Simulation summary

An O atom (bonded to 1 In, 1 Ga and 1 Zn; 3.55 Å from the defect) at an O vacancy (charge 0; the missing O was bonded to 2 Ga and 1 Zn; nearest metals Ga at 1.5 Å, Ga at 1.6 Å, Zn at 1.9 Å, Zn at 3.1 Å and Ga at 3.7 Å) in amorphous InGaZnO4 of low density (5.24 g/cm³) was studied in LAK on r²SCAN geometries (remark: such values missed their lab check; a learned potential made the glass), where its C_Q (e²qQ/h) of ¹⁷O equals 4.38 MHz.

Within HSE06 on r²SCAN geometries, an O atom (bonded to 2 In and 1 Ga; 2.99 Å from the defect) at an O vacancy holding two H (charge +2; as one H on metal and a hydroxyl; the missing O was bonded to 1 In and 2 Ga; nearest metals Ga at 1.8 Å, Ga at 1.9 Å, In at 2.4 Å, Ga at 3.4 Å and In at 3.8 Å) in amorphous In-Ga oxide (In:Ga = 1:1) (remark: such values missed their lab check; a learned potential made the glass) is found to have a C_Q (e²qQ/h) of ¹⁷O of 5.87 MHz.

An O atom (neighbours Ga at 1.82 Å (which has 4 O), Zn at 1.99 Å (5 O), In at 2.08 Å (6 O); 3.38 Å from the defect) at an O vacancy (charge 0; the missing O was bonded to 1 In and 2 Ga; nearest metals Ga at 1.5 Å, In at 1.7 Å, Ga at 2.9 Å, In at 3.0 Å and Zn at 3.2 Å) in amorphous multicomponent oxide with In, Ga and Zn cations in a mole ratio of 4:2:3 was studied in DFT (r2SCAN) (remark: such values missed their lab check; a learned potential made the glass), where its C_Q (e²qQ/h) of ¹⁷O equals 4.90 MHz and its asymmetry parameter of the nuclear quadrupole interaction equals 0.46.

An O atom (of a hydroxyl; neighbours In at 2.18 Å (which has 5 O), In at 2.25 Å (5 O), In at 2.29 Å (6 O); H at 1.007 Å; 1.01 Å from the defect) at interstitial H (charge +1; as a hydroxyl; nearest metals In at 2.5 Å, In at 2.7 Å, In at 2.7 Å, Ga at 2.8 Å and Ga at 2.9 Å) in amorphous indium gallium oxide with an atomic In:Ga ratio of 3:1 was studied in LAK on r²SCAN geometries (remark: such values missed their lab check; a learned potential made the glass; includes a lasting rearrangement of the glass), where its C_Q (e²qQ/h) of ¹⁷O equals -4.69 MHz and its asymmetry parameter of the nuclear quadrupole interaction equals 0.49.

Within DFT (r2SCAN), an O atom (bonded to 1 Ga and 3 Zn at 1.86 to 2.38 Å) in amorphous gallium zinc oxide with an atomic Ga:Zn ratio of 1:5 (defect-free quenched configuration #2) (remark: such values missed their lab check; a learned potential made the glass) is found to have a C_Q (e²qQ/h) of ¹⁷O of 4.29 MHz and an asymmetry parameter of the nuclear quadrupole interaction of 0.21.

Within LAK on r²SCAN geometries, an O atom (bonded to 3 In and 1 Zn; to 1 In and 2 Zn without the defect; 2.63 Å from the defect) at interstitial H (charge -1; as H on metal; nearest metals Zn at 1.6 Å, Zn at 1.7 Å, In at 3.0 Å, Zn at 3.3 Å and In at 3.4 Å) in amorphous In-Zn oxide (In:Zn = 2:1) (remark: such values missed their lab check; a learned potential made the glass; usually not the lowest form at this charge; the sign means little, as η is near 1) is found to have a C_Q (e²qQ/h) of ¹⁷O of 2.20 MHz.

Within HSE06 on r²SCAN geometries, an O atom (bonded to 1 In and 3 Zn; 2.72 Å from the defect) at an O vacancy holding one H (charge +1; as H on metal; the missing O was bonded to 1 In and 3 Zn; nearest metals Zn at 1.8 Å, In at 2.1 Å, Zn at 2.4 Å, Zn at 2.4 Å and In at 3.6 Å) in amorphous In-Ga-Zn oxide (In:Ga:Zn = 5:1:6) (remark: such values missed their lab check; a learned potential made the glass; the sign means little, as η is near 1) is found to have a C_Q (e²qQ/h) of ¹⁷O of 3.95 MHz.

An O atom (bonded to 1 In, 1 Ga and 1 Zn; 3.07 Å from the defect) at an O vacancy holding one H (charge +1; as H on metal; the missing O was bonded to 3 Ga; nearest metals Ga at 1.8 Å, Ga at 2.0 Å, Ga at 2.1 Å, Ga at 2.8 Å and Ga at 3.4 Å) in amorphous multicomponent oxide with In, Ga and Zn cations in a mole ratio of 1:4:1 was studied in LAK on r²SCAN geometries (remark: such values missed their lab check; a learned potential made the glass), where its C_Q (e²qQ/h) of ¹⁷O equals 4.78 MHz.